Calculated properties

With r2SCAN+rVV10, we obtain for YBiTe6 [Amm2] a density of 7.20 g/cm3, an E_hull (compound itself excluded from the hull) of 54 meV atom⁻¹, a crystal binding energy relative to isolated atoms of 3.31 eV atom⁻¹ and a total DOS at the Fermi energy of 0.29 per eV per atom. With r2SCAN+rVV10, we obtain for rhombohedral Na3PSe3S [R3m] a density of 3.31 g/cm3 and a crystal binding energy relative to isolated atoms of 3.21 eV atom⁻¹. With r²SCAN, we obtain for cubic CdAgSr2 [Fm-3m] a density of 5.25 g/cm3, an E_hull (compound itself excluded from the hull) of 57 meV atom⁻¹ and a total DOS at the Fermi energy of 0.81 per eV per atom. With r2SCAN+D4, we obtain for tetragonal ordered Ge0.5Si0.5S2 [I-4] a density of 2.80 g/cm3 and an E_hull (compound itself excluded from the hull) of 0 meV atom⁻¹.